Computed values

* ordered Si0.5Sn0.125Ge0.375 (Pm-3m): r2SCAN bulk modulus B_0 84 GPa
* Sb2InP3 (P-6m2): PBE unit-cell parameter a 4.646 Å, c-axis length 8.665 Å, mass density 4.626 g cm⁻³, avg. NN distance r_NN 2.682 Å, minimum nearest-neighbour distance 2.682 Å
* YSc2InN4 (C2/m), (010) surface, 6.6 Å film: PBEsol conduction band minimum below the vacuum level 2.90 eV
* NiAs-type MgTe (10-10), 11.0 Å slab: AM05 VBM depth below vacuum 5.58 eV
* ZrSn2S3Se3 (Cm), two-dimensional crystal, 2-layer-thick film: r2SCAN+D3(BJ) avg. NN distance r_NN 2.601 Å, thickness t measured between outermost atomic centres 9.362 Å, average layer spacing d_avg 6.142 Å
* CoPd (11-20) (R-3m), 4.0 Å slab: LDA magnetic moment 1.15 μ_B/atom
* LaIn3 (Pm-3m), Y substituting for La, 1 in 8: PBE ΔE_sub 0.29 eV
* ordered Zr0.5Ti0.5C (P4/mmm), neutral carbon-site vacancy (next to 4 Ti and 2 Zr), cell size N_atoms = 32: PBE DOS within ~0.4 eV of E_F 0.263 states/eV per atom
* NiB (Cmcm), (001) surface, 6.0 Å film: MACE-MPA-0 (machine-learned potential) γ_surf 2.72 J/m²
* La2NiSi3 (11-20) (P-6m2), 6.0 Å slab: PBE workfunction 3.45 eV
* In2SeS (Cm), sheet, 1 layer: PBE+D3(BJ) cleavage energy 0.30 J/m²
* InGa5P3As3 (Cm): PBE (remark: doubtful: it includes the strain energy of another functional's geometry) enthalpy of formation -0.32 eV atom⁻¹